Calculated properties

| Crystal | Space group | Theory | Median phonon energy weighted by contribution to the resistivity at 77 K [meV] |
|---|---|---|---|
| SrNi2P2 | I4/mmm, tetragonal | r2SCAN | 13 |
| MgAgAu2 | I4/mmm | r2SCAN | 8.0 |